r2SCAN + Boltzmann transport with a constant mean free path predicts that CaCuSn (Imm2) (r2SCAN structure, axes a < c < b) (remark: this method missed its lab check; so anisotropic that a polycrystal's value can lie far from the mean) has an apparent carrier density from the size of the mean Hall coefficient at 295 K of 1.43 ×10²² cm⁻³ and a Hall mobility at 295 K per nm of mean free path of 1.62 cm²/(V s).